First-principles data

formula; case; method; remark; result
hydrogenated amorphous SiCN with 39 atomic percent hydrogen (simulated as Si₃₆N₂₂C₂₈H₅₄); reaction Si-N + HCl → Si-Cl + H-N of one molecule with one Si-N bond, at one 1.77 Å bond picked for a low transition state, with the attacked Si bonded to 1 H, 1 N and 2 C, and the leaving N to 1 H and 2 Si at angles of 114° and 121° to the bond; transition-state theory on r2SCAN+rVV10; "not checked against measurements; the glass is a bond-switching model; the highest of 2 saddles; a higher saddle may lie on the way; no tunnelling or back reaction"; log₁₀ A (pre-exponential factor A in s⁻¹, with zero-point correction, 900 °C) 11.2
amorphous organosilicate dielectric (SiCOH) with a CH₂ bridge fraction of 0.25 (model composition Si₃₂C₁₆O₄₈H₃₂); reaction Si-O + HBr → Si-Br + H-O of one molecule with one Si-O bond, one typical bond, r = 1.62 Å, θ(Si–O–Si) = 136°, nearest neighbors of attacked Si: 4 O, of leaving O: 2 Si; transition-state theory on r2SCAN+rVV10; "not checked against measurements; the glass is a bond-switching model; the attacked bond doesn't fully break; no tunnelling or back reaction"; "log₁₀ A (pre-exponential factor A in s⁻¹, with zero-point correction, 25 °C) 11.4; log₁₀ k (k in s⁻¹, from the reactant complex, 400 °C) 4.2; log10 per-bond rate (s⁻¹, equilibrated with 1 bar of gas, 400 °C) -6.6; log₁₀ A (pre-exponential factor A in s⁻¹, with zero-point correction, 400 °C) 12.2; log₁₀ k (k in s⁻¹, from the reactant complex, 900 °C) 7.8; log10 per-bond rate (s⁻¹, equilibrated with 1 bar of gas, 900 °C) -1.6"
organosilicate glass (SiCOH) with two methyl groups to three Si (modelled as Si27C18O45H54); reaction Si-CH3 + H2O → Si-OH + CH4 of one molecule with one Si-CH3 bond, at one 1.83 Å bond picked for a low transition state, with the attacked Si bonded to 3 O and 1 C, and the leaving C to 3 H and 1 Si at angles of 111°, 111° and 111° to the bond; transition-state theory on r2SCAN+rVV10; "not checked against measurements; the glass is a bond-switching model; no tunnelling or back reaction"; log₁₀ A (pre-exponential factor A in s⁻¹, with zero-point correction, 900 °C) 11.5
amorphous SiC:H with a hydrogen content of 42 at.% (simulation cell Si₄₀C₄₄H₆₀); reaction Si-Si + HCl → Si-Cl + H-Si of one molecule with one Si-Si bond, Si–Si scission at a site chosen as representative, 2.39 Å bond, target Si bound to 1 H, 2 C and 1 Si, leaving-group Si to 2 C and 2 Si at 95°, 115° and 130° to the cleaved bond; transition-state theory on r2SCAN+rVV10; "not checked against measurements; the glass is a bond-switching model; the highest of 2 saddles; no tunnelling or back reaction"; log₁₀ A (pre-exponential factor A in s⁻¹, with zero-point correction, 900 °C) 13.0
hydrogenated amorphous silicon nitride (SiN:H) with 20% H (modelled as Si44N62H26); reaction Si-N + CH3OH → Si-OCH3 + H-N of one molecule with one Si-N bond, at one 1.74 Å bond picked as typical, with the attacked Si bonded to 1 H and 3 N, and the leaving N to 3 Si at angles of 111° and 126° to the bond; transition-state theory on r2SCAN+rVV10; "not checked against measurements; the glass is a bond-switching model; the attacked bond doesn't fully break; no tunnelling or back reaction"; "log₁₀ A (pre-exponential factor A in s⁻¹, with zero-point correction, 25 °C) 14.8; log₁₀ k (k in s⁻¹, from the reactant complex, 400 °C) 5.2; log10 per-bond rate (s⁻¹, equilibrated with 1 bar of gas, 400 °C) -16.0; log₁₀ A (pre-exponential factor A in s⁻¹, with zero-point correction, 400 °C) 13.7; log₁₀ k (k in s⁻¹, from the reactant complex, 900 °C) 8.5; log10 per-bond rate (s⁻¹, equilibrated with 1 bar of gas, 900 °C) -7.8"